Computed values

## Cu (Fm-3m), F_Cu–S_Cu defect pair, 108-atom host supercell
r2SCAN results
remark: the two sharing one site, which wasn't tried, may be lower
F–S interatomic distance (most energetically favourable geometry identified): 2.91 Å